First-principles data

r2SCAN gives monoclinic Li2CuUSe4 (space group No. 10) a mean atomic volume of 21.1 Å3/atom.
r²SCAN+rVV10 gives rhombohedral CaMgP2Se6 (space group No. 146) a shear modulus G of 15.7 GPa, an elastic modulus of 39.0 GPa, a ν of 0.24, a density of 3.92 g/cm³, a bulk modulus of 20.8 GPa and a universal anisotropy index (5G_V/G_R + K_V/K_R − 6) of 2.8.
HSE06 gives monoclinic BaBeTiO4 (space group No. 8) a calculated E_gap of 5.83 eV.
r2SCAN predicts that monoclinic Ba6Cu2Sn7 (space group No. 12) has an average QTAIM atomic volume of Ba of 30.6 Å^3, an average QTAIM atomic volume of Cu of 19.5 Å^3 and an average QTAIM atomic volume of Sn of 40.2 Å^3.
r²SCAN+rVV10 predicts that monoclinic C14H9BrN4O (space group No. 12) has a N 2p orbital occupancy per atom of 3.3, a band center ε_2p − E_VBM of occupied N states of -4.22 eV, a Br 4p orbital occupancy per atom of 5.0 and a band center ε_4p − E_VBM of occupied Br states of -2.41 eV.
r2SCAN predicts that tetragonal YNiRhGa2 (space group No. 129) has a bare plasma frequency ω_pl of 4.42 eV, an rms electron group velocity at E_F of 4.96 ×10⁵ m/s, a product of electrical resistivity ρ and carrier mean free path λ of 13.2 ×10⁻¹⁶ Ω m², a minimum unscreened plasma frequency of 3.51 eV, a plasma frequency along the direction where it is highest of 4.81 eV and a resistivity–mean free path product along the best axis of 11.1 ×10⁻¹⁶ Ω m².
r2SCAN predicts that hexagonal Mg2MoB6 (space group No. 191) has a Mo 4d orbital occupancy per atom of 5.1, a DOS-weighted average of E − E_F over occupied Mo 4d states of -3.41 eV, a B 2p orbital occupancy per atom of 2.8 and a DOS-weighted average of E − E_F over occupied B 2p states of -4.63 eV.
r²SCAN+rVV10 gives monoclinic AgRe4O8F13 (space group No. 5) a formation energy relative to the convex hull of 0.0 meV per atom, a cohesive energy (E_coh) of 4.77 eV/atom, a density of 5.99 g/cm³ and an E_form (SOC) of -2.082 eV/atom.
r2SCAN gives tetragonal Pd12CuAg3 (space group No. 123) a μ_0M_s of 0.090 T and an electron spin polarisation at ε_F of -16 %.
r2SCAN predicts that AgIn4SnS8 (space group R3m) has a worst-axis resistivity scaling figure of merit ρ_0 × λ of 72.0 ×10⁻¹⁶ Ω m².
r2SCAN gives cubic TaFe4Al (space group No. 216) a density of states at the Fermi level with spin-orbit coupling of 0.52 per eV per atom and a spin-orbit-corrected cohesive energy E_coh of 5.07 eV/atom.
r²SCAN+rVV10 predicts that orthorhombic Ba2TmInSe5 (space group No. 36) has an electron effective mass for density of states calculations of 0.28 m_0, a 300 K effective density of conduction-band states N_C of 3.7e+18 per cm³, an energy distance from the lowest conduction band to the next of 0.51 eV, a hole effective mass m_p* of 1.1 m_0, a hole density-of-states effective mass of 1.3 m_0 and an effective DOS N_v (T = 300 K) of 3.9e+19 per cm³.